Calculated properties

Si(110) with a monolayer of H (one on each outermost Si atom), etch step (*Si)SiF3 + HF(g) + HF(g) → *SiH + HF(g) + SiF4(g) (HF breaking the last Si-Si back bond, with a second HF as the proton's relay; once the site has reacted with 2 HF), periodic slab with a lateral area of 1.25 nm²
functional: HSE06-D3(BJ)//r2SCAN+rVV10
remark: its k-points omit Γ, so the gap may be too wide
calculated Eg of the thin slab before reaction, surface states included: 2.50 eV
highest occupied level of the slab relative to the vacuum level before reaction: -5.80 eV
pre-reaction lowest unoccupied energy level of the slab with respect to vacuum: -3.30 eV

amorphous Si3N4 slab bearing 4.3 NH2 and 4.3 NH per square nanometer of surface, etch step (*N)3Si(NH2) + HF(g) → (*N)2SiF(NH2) + *NH (HF breaking the Si-N back bond), Si site with initial Si-N bond lengths of 1.72, 1.75, 1.77 and 1.77 Å, cleavage of the 1.77 Å bond, 1.16 nm² surface cell
functional: r2SCAN+rVV10
remark: its edge-sharing tetrahedra may be unusually reactive; one patch of a glass that a learned potential made; one site of one small amorphous model; the surface is metastable, as it has a lower form
calculated band gap of the thin slab with adsorbed products, including surface states: 3.90 eV

a-SiO2 with 4.1 Si-CH3 groups/nm², etch step (*O)3Si(CH3) + HF(g) + HF(g) → (*O)2SiF(CH3) + *OH + HF(g) (HF breaking the Si-O back bond, with a second HF as the proton's relay), scission of the 1.62 Å bond at the Si with starting bonds Si-O 1.62, 1.64, 1.67 Å and Si-C 1.85 Å, in-plane cell area 1.45 nm²
functional: HSE06-D3(BJ)//r2SCAN+rVV10
remark: one patch of a glass that a learned potential made; one site of one small amorphous model
calculated Eg of the thin slab before reaction, surface states included: 6.96 eV
highest occupied level of the slab relative to the vacuum level before reaction: -7.94 eV
pre-reaction lowest unoccupied energy level of the slab with respect to vacuum: -0.98 eV